First-principles data

PBEsol on HSE06 geometries predicts that Nb_Zr-O_i in monoclinic O2Zr (P2_1/c) (charge -2, spin 1/2, about C1 symmetry, nucleus: Zr with 8 O at 2.08 to 2.52 Å, 3.39 Å from the atom with the most spin) (remark: hardly checked against measurements for such a metal; the isotropic part is numerically unsure by about 3 MHz; the isotropic part lacks core polarization) has an a_iso(⁹¹Zr) of -15.6 MHz.